When the recoil ejection of NH from the surface of β-Si3N4(0001) with 6.0 Si-H and 6.0 NH per nm² (center-of-mass impulse on NH along the outward normal, with its N atom 1.22 Å below the highest atom and 2 N-Si bonds to the substrate, cell area 1.50 nm², T = 0 K) is calculated with r²SCAN+rVV10 on r²SCAN geometries (remark: not checked against measurements), the unrelaxed binding energy of NH (cost of removal as a neutral unit, all atoms fixed) is 7.49 eV. We ran scalar-relativistic ωB97M-V on an isolated pair of neutral Se and La atoms (lowest electronic state found, relative to the separate atoms) (remark: not checked against measurements) and found that its interatomic potential at 0.7 Å is 915.5 eV, its interatomic potential at 0.8 Å is 550.7 eV, its interatomic potential at 0.9 Å is 345.6 eV, its interatomic potential at 1 Å is 226.9 eV, its interatomic potential at 1.1 Å is 153.0 eV and its interatomic potential at 1.2 Å is 103.9 eV. We ran HSE06 ΔSCF on r²SCAN+rVV10 geometries on a surface O atom (bonded to H and Si, and to Hf of the adsorbate; donating an H bond to N; level with the adsorbate-free surface's top heavy atom) beside the adsorbed product of the step O-Hf(C5H5)(NMe2)2* + O3 → O-Hf(NMe2)2(C5H5O3)* (earlier: HfCp(NMe2)3 binds at O-H and loses NMe2 as HNMe2) on α-cristobalite SiO<sub>2</sub>(101) surface with 4.9 single silanol groups per nm² (areal coverage of 0.61 per square nanometer) (remark: its lab check passed, but had no case like this; the product may have lower forms) and found that its O 1s core-level binding energy (CLBE, from the surface's pre-adsorption vacuum level, aligned to one measured peak) is 538.64 eV and its XPS chemical shift of O 1s from the substrate component is 0.69 eV. We ran r²SCAN+rVV10 on the removal of one surface atom as AlH(g) on initially bare Al(110), after adsorbing 1.1 H per nm² (0.90 nm² cell) (remark: not checked against measurements; an upper bound) and found that its removal energy at the easiest site found, with any ligands taken from the surface is 3.22 eV. We ran rev-vdW-DF2 on an ordered monolayer of the alkene C14H12 (Si-H* + R-CH=CH2 → Si-CH2CH2R*, R = biphenyl-4-yl) on Si(111), with one H on each top Si atom (3.13 molecules per nm², 2 per cell) (remark: this kind of calculation missed its lab check; such changes were mostly too negative) and found that its ΔWF upon coating (vacuum-level offset, band bending not included) is -0.37 eV. When one Mg interstitial in carbon-doped oxide (SiCOH) with one in four bridges being CH<sub>2</sub> (E<sub>F</sub> at midgap) is calculated with HSE06 on r²SCAN geometries (remark: not checked against measurements; the glass is a bond-switching model; no lower charge was tried), the charge state with the lowest formation energy is 0.00 e. We ran r²SCAN+rVV10 with PBEsol's Born charges and ε∞ on rutile-type TiO<sub>2</sub> with 2 substitutional Al on the Ti sublattice and 1 vacancy on the O sublattice per 16-formula-unit cell (lowest-energy arrangement identified, coherent (110) epitaxial film on RuO<sub>2</sub>, Cm, a ≤ b in the ideal rutile setting, single-domain constant-strain response at 0 K) (remark: this method missed its lab check; the rutile cell can't hold a distortion that may lower it; for one orientation of the dopants; the cell is polar, so this may be a frozen ferroelectric's response; undoped rutile TiO2 comes out much too soft) and found that its lowest principal static k-value is 63.1, its intermediate principal static dielectric constant is 64.8 and its static relative permittivity ε<sub>r</sub> (maximum principal value) is 78.8. We ran optB86b-vdW on r²SCAN geometries on Ge migration by the interstitial mechanism in MoSi2 (I4/mmm) (remark: not checked against measurements; may not be converged with the cell's size; a lower, disordered structure isn't counted) and found that its highest saddle-point energy along the Ge diffusion path relative to bulk Ge is 6.47 eV.